DFT results

N on O's site near the interface of amorphous SiO2 on amorphous InGaZnO4, 0.8 Å into the amorphous InGaZnO4 from interface 1, at a site bonded to 1 Ga + 1 In + 1 Si
functional: r²SCAN
remark: one site in one model; a metastable level in HSE06; the glass itself may hold the carrier; includes a wider rearrangement of the stack; the same calculation in HSE06 missed its lab check
(+1/0) charge transition level above the a-InGaZnO4 VBM: 0.69 eV

an O vacancy with added S near the interface of amorphous HfO2 on amorphous InGaZnO4, 0.0 Å into the amorphous HfO2 from interface 1
functional: TASK
remark: one site in one model; the defect moves or rebonds away from this site; includes a wider rearrangement of the stack; the same calculation in HSE06 missed its lab check
(+6/0) charge transition level above the a-InGaZnO4 VBM: 1.46 eV

near-interface N_O in an a-Al2O3/a-InGaZnO4 stack, a-InGaZnO4 side, 0.6 Å from interface 2, local coordination 1 Al + 1 Ga + 1 In
functional: HISS
remark: one site in one model; a metastable level in HSE06; includes a wider rearrangement of the stack; not converged with the cell's size; an unsure charge correction; its depth differs with its charge; the same calculation in HSE06 missed its lab check
(+5/+4) charge transition level above the a-InGaZnO4 VBM: 2.23 eV